| Formula | Symmetry | System | Method | Result | measured |
|---|---|---|---|---|---|
| antifluorite Mg2Ge | Fm-3m | - | r2SCAN meta-GGA | cell parameter a 6.367 Å; volumetric mass density 3.120 g/cm3; average nearest-neighbor distance 2.757 Å; mean Mg–neighbor distance (4 nearest neighbors) 2.757 Å | a = 6.36 Å (CaF2 type, X-ray powder diffraction), density 3.09 g/cm³ (298 K) |
| monoclinic Co2 Fe1 N1 Rh1 | P2/m, monoclinic | point defect O_N, 1 in 6 | r2SCAN meta-GGA | cell parameter a 3.747 Å; b 3.745 Å; unit-cell edge length c 3.888 Å; average distance from the impurity site to the 6 nearest atoms 1.937 Å; ΔV/V (per-atom volumes) 0.418 % | - |
| orthorhombic La1 Ni1 Si1 Sn1 | Cmcm, orthorhombic | - | r2SCAN meta-GGA | cell parameter a 4.305 Å; b 17.78 Å; unit-cell edge length c 4.344 Å; volumetric mass density 6.881 g/cm3; average nearest-neighbor distance 2.613 Å; shortest nearest-neighbor distance 2.372 Å | - |
| MgZn5S4Se2 | P3m1 | - | r2SCAN meta-GGA | cell parameter a 3.895 Å; unit-cell edge length c 19.24 Å | - |